First-principles data

amorphous In-Ga-Zn oxide (In:Ga:Zn = 2:1:1), Ga atom (neighbours O at 1.78, 1.79 and 1.82 Å; H at 1.71 Å; nearest metal In at 3.14 Å; 1.71 Å from the defect) at an O vacancy holding one H (charge +1; as H on metal; the missing O was bonded to 3 In and 1 Ga; nearest metals In at 2.0 Å, Ga at 2.0 Å, In at 2.7 Å, In at 3.3 Å and Ga at 3.6 Å) by r2SCAN ΔSCF (remark: not checked against measurements; a learned potential made the glass; without the cell's charged background, about 0.2 eV higher per unit of positive charge) → Ga 2p core-level binding energy shift relative to the Ga average in the defect-free film -0.08 eV
gas-phase reaction Pt(MeCp)Me3 → PtMe3 + MeCp by a collision-limit estimate on r2SCAN-D4//PBE0-D3(BJ) (remark: not checked against measurements) → log10 of the upper-bound first-order rate constant (s⁻¹) in the high-pressure limit at 200 °C -9.3, log10 of the upper-bound first-order rate constant (s⁻¹) in the high-pressure limit at 300 °C -4.0, log10 of the upper-bound first-order rate constant (s⁻¹) in the high-pressure limit at 400 °C -0.3
interstitial O2 in low-density a-InGaZnO4 (5.24 g/cm³), at a site beside a void where it rests at charge 0 as a triplet O2 molecule, with O bonded to no metal, and O bonded to no metal, Fermi level at the conduction band minimum, against O2 gas by DD-PBE0 (remark: a learned potential made the glass; not checked against measurements, and a related check on crystals missed; without dispersion; one site in one model) → energy required to form the defect in charge state 0 0.29 eV, energy required to form the defect in charge state -1 -0.26 eV, energy required to form the defect in charge state -2 -0.93 eV
organosilicate glass (SiCOH) with CH2 as a quarter of its bridges (modelled as Si32C16O48H32), reaction Si-C + H2 → Si-H + H-C of one molecule with one Si-C bond, at one 1.88 Å bond picked as typical, with the attacked Si bonded to 2 O and 2 C, and the leaving C to 2 H and 2 Si at angles of 107°, 108° and 118° to the bond by transition-state theory on r2SCAN+rVV10 (remark: not checked against measurements; the glass is a bond-switching model; other bonds change too; may be several orders of magnitude too high; no tunnelling or back reaction) → decadic logarithm of the rate coefficient in s⁻¹ for a molecule in the site neighbouring the bond at 25 °C -41.8, decadic logarithm of the rate in s⁻¹, normalised per bond, with the dissolved molecules in equilibrium with 1 bar of gas at 25 °C -43.9
NH2/NH-terminated β-Si3N4(0001) (6.0 and 6.0 nm⁻², respectively), reaction N-SiH2Cl* + NH2 → N-SiHCl* + NH3 (hydrogen abstraction by a radical; following N-H* + SiH2Cl2 → N-SiH2Cl* + HCl; the grafted Si is bonded to one NH of the surface), 1.50 nm² cell by r2SCAN+rVV10 → saddle-point distance R(N···H) of the bond formed in the reaction 1.60 Å, saddle-point distance R(Si···H) of the bond broken in the reaction 1.56 Å, lower limit on ν_i of the TS imaginary mode 382 1/cm
clean GaN(0001)-2×2 with Ga adatoms, reaction GaH(g) → GaH* (adsorption of a growth species), 1.05 nm² cell by RPBE//r2SCAN+rVV10 (remark: not checked against measurements) → reaction energy for adsorption (negative if exothermic) -2.05 eV
bare Re(0001) surface, etch step CH3Cl(g) → CH3 (on 3 Re) + Cl (on 3 Re) (CH3Cl breaking its C-Cl bond), 1.05 nm² cell by rev-vdW-DF2//r2SCAN+rVV10 (remark: not checked against measurements; its electronic state is in doubt) → forward activation barrier starting from the adsorbed reactant 0.46 eV, saddle-point energy relative to the separated reactants -0.13 eV, activation barrier in the reverse direction 2.53 eV, overall barrier (largest rise from any state to a later one) 0.46 eV
α-cristobalite SiO2(101) terminated by 4.9 non-geminal single silanol groups per nm², reaction O-H* + Y(MeCp)3 → O-Y(MeCp)2* + MeCpH (first ligand exchange), 1.63 nm² cell by rev-vdW-DF2//r2SCAN+rVV10 (remark: not checked against measurements) → reactant adsorption energy (negative if bound) -1.19 eV, E_rxn (separated products vs. separated reactants) -0.75 eV, overall reaction energy at the best site found, separated reactants to separated products -1.07 eV, reaction energy excluding product desorption (separated reactants to adsorbed products) -1.48 eV, energy required to desorb the gaseous product 0.73 eV
pristine Mo(110), ordered monolayer of the phosphonic acid C6H7O3P (R-PO(OH)2 → RPO3* + H2, R = phenyl), 3.58 molecules per nm², 1 per cell by BEEF-vdW on rev-vdW-DF2 geometries (remark: this kind of calculation missed its lab check; such changes were mostly too negative) → change in work function after coating (Δφ) -1.82 eV
ring fragment cyclo[C(C(CH2)(CH3))CHCHC(CH3)(O)CHCH] adsorbed on the Ru(10-11) facet by RPBE//rev-vdW-DF2 (remark: the same calculation in rev-vdW-DF2 missed its lab check) → formation energy (gas-phase references: CH4, H2O, H2) 10.81 eV
single Ti atom on a suspended 1T-PtSe2 monolayer containing a single Pt vacancy, at the transition state for passing through by r2SCAN+rVV10 → height above the mid-plane of the sheet -1.16 Å, Bader effective charge of Ti, positive for electron loss 1.58 e, Hirshfeld spin moment of Ti 0.00 μB, total spin moment M_tot 0 μB, shortest Ti–Se interatomic distance 2.44 Å, shortest Ti–Pt interatomic distance 2.50 Å
the gas-phase dissociation AlCl2(NCO) → AlCl2 + NCO by CCSD(T)//ωB97X-D3(BJ) (remark: not checked against measurements) → 0 K bond dissociation energy 5.22 eV
CH3N(CH)CH2/Cu(111) by RPBE//rev-vdW-DF2 (remark: the same calculation in rev-vdW-DF2 missed its lab check) → formation energy (gas-phase references: CH4, NH3, H2) 5.57 eV
attack of aqueous HF2⁻ on the SiGe cluster model SiH2(OH)-Si(GeH3)3 with cleavage of the Si–Si bond, 3 further explicit waters, etchant at 1 mol/L, associative path by ωB97M-V/C-PCM//B3LYP-D4 (remark: this method missed its lab check) → Gibbs free energy of the product complex relative to the separated reactants at 25 °C -85.7 kJ/mol
short-circuited metal-insulator-metal stack (metal: Pt(111), insulator: wurtzite Ga0.67Sc0.33N(0001)), 8 cation planes thick, ordered alloy with zigzag chains of the rarer cation, fcc Pt strained to fit the film, abrupt single-domain model by PBEsol on r2SCAN+rVV10 geometries (remark: not checked against measurements) → out-of-plane electric field in the film (negative when opposite to the polarization) 1.4 MV/cm
gaseous NbO(OH)3⁺, doublet, cation of: trihydroxooxoniobium by ωB97X-D3(BJ) → Hirshfeld partial charge on niobium 1.23 e, Hirshfeld partial charge on the terminal oxygen bound to the central niobium -0.13 e, lowest Hirshfeld charge on a single hydroxo ligand -0.05 e, most positive Hirshfeld fragment charge of a hydroxo (OH) ligand -0.03 e, Hirshfeld ρ_s(Nb) 0.01, Hirshfeld spin density on the terminal O of the central Nb atom 0.92